DFT results

the S_O substitutional defect near the interface of amorphous HfO₂ on 1L WS₂ (1.3 Å into the amorphous HfO2 from interface 1, at a site bonded to 3 Hf, Fermi level at the VBM of monolayer WS2, against orthorhombic S8 and O2 molecules) was studied in r2SCAN+rVV10 (remark: one site in one model; includes a wider rearrangement of the stack; not checked against measurements), where its E_f (q = +2) equals 2.07 eV.

interstitial H near the interface of nitrided SiO2 on 4H-SiC(11-20) (4.9 Å into the amorphous SiO2 from interface 2, bonded to 1 O at charge +1, bonded to 1 Si at charge -1, Fermi level at the VBM of 4H-SiC, against H2 molecules) was studied in HISS (remark: one site in one model; not checked against measurements), where its E_f (q = +1) equals -0.60 eV and its E_f (q = 0) equals 2.34 eV.

Within rev-vdW-DF2, SiHCl2 adsorbed on Ni-terminated δ-Ni2Si(100) (axes b < a < c) precovered with 22.9 Ni per nm² (1.05 nm² surface supercell) (remark: this method missed its lab check on clean surfaces) is found to have a formation energy relative to HCl(g), SiH₄(g) and H₂(g) of -4.08 eV and a ΔE_ads relative to the clean surface (positive = weaker adsorption) of -0.70 eV.

In on Al's site near the interface of amorphous Al2O3 on amorphous InGaZnO4 (0.4 Å into the amorphous Al2O3 from interface 2, at a site bonded to 4 O, Fermi level at the VBM of amorphous InGaZnO4, against tetragonal In and fcc Al) was studied in r2SCAN (remark: one site in one model; not checked against measurements), where its E_f (q = 0) equals 4.87 eV.

Within rev-vdW-DF2, CH3O adsorbed on Mo(110) precovered with 4.5 N(CH3)2 per nm² (1.12 nm² cell) (remark: this method missed its lab check on clean surfaces; the layer rearranges into a higher form than its reference, and a lower one may exist) is found to have a formation energy relative to CH₄(g), H₂O(g) and H₂(g) of -0.08 eV and a ΔE_ads relative to the clean surface (positive = weaker adsorption) of 0.46 eV.

Within rev-vdW-DF2, CCHCHCHCHCC adsorbed on Al/Cu-terminated θ-CuAl2(101) (remark: this method missed its lab check) is found to have a ΔEf [CH₄(g)/H₂(g) reference] of 10.03 eV.

Within optB88-vdW//rev-vdW-DF2, SiH3SiHSiH3 adsorbed on Si-terminated IrSi(011) (axes b < a < c) precovered with 2.5 CH2CHCH2 per nm² (1.57 nm² surface supercell) (remark: the same calculation in rev-vdW-DF2 missed its lab check on clean surfaces; the layer rearranges into a higher form than its reference, and a lower one may exist; an adsorbate has partly split) is found to have a ΔEf [SiH₄(g)/H₂(g) reference] of -1.05 eV.

Within HISS, interstitial oxygen in amorphous indium gallium zinc oxide (In:Ga:Zn = 3:1:1) (at a site where it sits at charge 0 as a peroxide ion, one O bonded to In at 2.23 and 2.26 Å, the other O to In at 2.08 Å and Ga at 2.14 Å, EF at the CBM, referenced to ½O₂) (remark: a learned potential made the glass; not checked against measurements, and a related check on crystals missed; one site in one model; includes a lasting rearrangement of the glass) is found to have an E_f (q = -2) of -1.19 eV.

oxygen vacancy in amorphous Ga–Zn–O (Ga:Zn = 2:1) (averaged over 18 sites, each O site surrounded by 2 Ga + 1 Zn, Fermi level at the conduction band minimum, referenced to ½O₂) was studied in HSE06 (remark: a learned potential made the glass; not checked against measurements), where its E_f (q = +2) equals 4.69 eV.

Within r2SCAN+rVV10, V_Mo near the a-HfO₂/1L-MoS₂ interface (3.0 Å into the monolayer MoS2 from interface 1, at a site bonded to 6 S, Fermi level at the VBM of monolayer MoS2, against bcc Mo) (remark: one site in one model; the carrier is trapped on other atoms nearby; not checked against measurements) is found to have an E_f (q = -1) of 8.18 eV.

Hf(HCl)(NH₂)Cl adsorbed on the Hf/N termination of HfN(100) was studied in RPBE//rev-vdW-DF2 (remark: the same calculation in rev-vdW-DF2 missed its lab check; some starts fell apart, so it may be short-lived), where its ΔE_form (ref. Hf(s), HCl(g), NH₃(g), H₂(g)) equals -2.48 eV.

a near-interface interstitial H atom in the pseudomorphic Al₀.₅Ga₀.₅N-on-GaN(0001) stack (5.1 Å into the GaN from interface 2, the N face, (000-1), of GaN against Al0.5Ga0.5N, bonded to 1 N at charge +1, bonded to 3 Ga at charge -1, Fermi level at the VBM of GaN, against H2 molecules) was studied in HISS (remark: one site in one model; its depth differs with its charge; not checked against measurements), where its E_f (q = +1) equals -1.26 eV.

Zn on Al's site near the interface of amorphous Al2O3 on amorphous In3GaZn2O8 (0.3 Å into the amorphous Al2O3 from interface 1, at a site bonded to 4 O, Fermi level at the VBM of amorphous In3GaZn2O8, against hcp Zn and fcc Al) was studied in HSE06 (remark: one site in one model; a hybrid's energy for a metal is a doubtful reference; not checked against measurements), where its E_f (q = +1) equals 5.39 eV, its E_f (q = 0) equals 5.77 eV and its E_f (q = -1) equals 6.77 eV.

CCCH₂CH₂CH(O)CO(ads) on Ir(100) was studied in optB88-vdW//rev-vdW-DF2 (remark: the same calculation in rev-vdW-DF2 missed its lab check), where its formation energy relative to CH₄(g), H₂O(g) and H₂(g) equals 5.58 eV.

Within HSE06, nitrogen interstitial close to the amorphous HfO₂/amorphous In₃GaZn₂O₈ interface (0.6 Å into the amorphous In3GaZn2O8 from interface 2, bonded to 2 O at charge +3, bonded to 2 Hf + 1 In + 1 O at charge -1, Fermi level at the VBM of amorphous In3GaZn2O8, against N2 molecules) (remark: one site in one model; includes a wider rearrangement of the stack; not converged with the cell's size; not checked against measurements) is found to have an E_f (q = +3) of -1.76 eV, an E_f (q = +2) of -0.34 eV and an E_f (q = +1) of 1.60 eV.

Within RPBE//rev-vdW-DF2, COOH adsorbed on Ru(0001) precovered with 2.9 tmm per nm² (1.02 nm² cell, tmm: trimethylenemethane) (remark: the same calculation in rev-vdW-DF2 missed its lab check on clean surfaces) is found to have a formation energy relative to H₂O(g), CH₄(g) and H₂(g) of 2.80 eV and a ΔE_ads relative to the clean surface (positive = weaker adsorption) of 0.93 eV.

CNH₂ at Al-terminated ZrAl₃(110) (D0₂₃ phase) was studied in rev-vdW-DF2 (remark: this method missed its lab check), where its formation energy relative to CH₄(g), NH₃(g) and H₂(g) equals 1.69 eV.

interstitial oxygen in amorphous indium gallium zinc oxide (In:Ga:Zn = 2:1:3) (at a site where it rests at charge 0 as a peroxide ion, with O bonded to Zn at 1.95 Å, Zn at 2.13 Å, In at 2.24 Å, and O bonded to Zn at 2.02 Å, Ga at 2.16 Å, Zn at 2.47 Å, Fermi level at the conduction band minimum, against ½O2) was studied in r2SCAN (remark: a learned potential made the glass; not checked against measurements, and a related check on crystals missed; a single hole may be bound too weakly; one site in one model; a lower form of another sort isn't counted), where its E_f (q = -1) equals 0.41 eV.

atomic H adsorbed on Si-terminated CoSi2(111) precovered with 1.3 iPr-amd per nm² (1.49 nm² cell, iPr-amd: N,N'-diisopropylacetamidinate) was studied in r2SCAN+rVV10//rev-vdW-DF2 (remark: the same calculation in rev-vdW-DF2 missed its lab check on clean surfaces), where its formation energy w.r.t. H₂ gas equals -0.50 eV.

Within HISS, interstitial hydrogen near the interface between Si₃N₄ and Si(111) (a-Si₃N₄ at 0.6 Å from interface 1, q = +1 with 1 bonded N, q = -1 with 1 bonded Si, Fermi level at EV(Si), against gas-phase H₂ molecules) (remark: one site in one model; not checked against measurements) is found to have an E_f (q = -1) of 2.10 eV.

V_Si near the interface of HfO₂ over SiO₂ on Si₀.₇₅Ge₀.₂₅(001) biaxially strained to Si (3.1 Å into the Si0.75Ge0.25 from interface 4, the lower (001) face of Si0.75Ge0.25 against SiO2, at a site bonded to 2 Ge + 2 Si, Fermi level at the VBM of Si0.75Ge0.25, against Si) was studied in r2SCAN (remark: one site in one model; a nearby site is lower; a lower state of another sort isn't counted; not checked against measurements), where its E_f (q = 0) equals 3.53 eV.

Within rev-vdW-DF2, CH₃COH(ads) on Pt(111) (remark: this method missed its lab check) is found to have a formation energy relative to CH₄(g), H₂O(g) and H₂(g) of 1.20 eV.

Within HSE06, P vacancy (V_P) near the heterojunction of pseudomorphic In₀.₅Ga₀.₅As with InP(001) (5.2 Å into the InP from interface 1, at a site bonded to 4 In, Fermi level at the VBM of In0.5Ga0.5As, against black P) (remark: one site in one model; not checked against measurements) is found to have an E_f (q = +3) of 2.85 eV, an E_f (q = +2) of 2.81 eV, an E_f (q = +1) of 2.37 eV, an E_f (q = 0) of 3.06 eV and an E_f (q = -1) of 3.55 eV.

Within r2SCAN+rVV10//rev-vdW-DF2, SiH₃SiHSiH₃ adsorbed on the Si-terminated (112) surface of tetragonal WSi₂ precovered with Si at 9.6 nm⁻² (1.24 nm² surface supercell) (remark: the same calculation in rev-vdW-DF2 missed its lab check on clean surfaces; the surface itself rearranges) is found to have a ΔEf [SiH₄(g)/H₂(g) reference] of -1.22 eV and a ΔE_ads relative to the clean surface (positive = weaker adsorption) of -0.07 eV.